formula; symmetry; system; method; result
RhZnGa; Pnma; (013) surface; RPBE; RPBE-calculated hydrogen adsorption energy ΔE_H* -0.07 eV
AlSe; R3m; -; r²SCAN+D4; formation energy from the elements -0.82 eV atom⁻¹
Ba₃Au₂Al₂; Immm; -; DFT (r2SCAN); calculated Eg 0.00 eV
SrPtP; P213; -; DFT (r2SCAN); total magnetic moment per atom 0.00 Bohr magnetons per atom
B2 HfIr(110) slab; -; -; DFT (PBE); work function 4.01 eV
TaO(AsO4); Pnma; -; DD-r²SCANH with spin-orbit coupling; Eg^dir − Eg (DD-r2SCANH) 0.00 eV
YMgSi(112) slab; I4/mmm; -; DFT (r2SCAN); surface formation energy 1.13 J/m2
BaNiSn; Pnma; -; a learned potential, on a structure that the potential relaxed and DFT didn't; "MLIP-relaxed volume (no DFT relaxation) 24.55 Å³/atom; E_f (MLIP energy and geometry, not DFT-relaxed) -0.401 eV atom⁻¹; MLIP energy above competing phases (MLIP-relaxed structure, no DFT relaxation) 149 meV per atom"
half-Heusler NbRuSb; F-43m; -; DFT (r2SCAN); total magnetic moment per atom 0.00 Bohr magnetons per atom
CsCe₂N₃; P3̄m1; -; r²SCAN+rVV10; average volume per atom 18.8 Å³/atom
lutetium nickel borocarbide; I4/mmm; -; DFT (r2SCAN); average volume per atom 10.4 Å³/atom
Co₂TaSn; Fm3̄m; -; DFT (PBEsol); total magnetic moment per atom 0.00 Bohr magnetons per atom
UNi5; F-43m; interstitial H; DFT (r2SCAN); "binding energy of an extra hydrogen atom to the host lattice 0.06 eV; excess volume of the cell with one added H atom over the pristine cell 2.8 Å^3; change in total magnetization of the cell upon insertion of one H atom -0.13 Bohr magnetons"
ZnAl₃As₃I₂(010) slab; C222₁; -; HSE06, with the vacuum from r²SCAN+rVV10; "ionisation potential at the HSE06 level 5.68 eV; HSE06 electron affinity 3.12 eV"
Si(111) with mixed Br/CH₃/P termination (1/3 ML each) under −2% strain; -; -; DFT (PBEsol); E_graft -0.237 eV per site
VV⁰ in 3C-SiC with cap Ge and back Sn at (+0.5, +0.5, +0.5)% strain; -; -; r²SCAN energies of spin-polarised determinants; singlet–triplet splitting E(singlet) − E(triplet) 0.14 eV